Simulation summary

Calculations on FePd2Al4 (R-3m) with TM yield a calculated E_gap of 0.00 eV.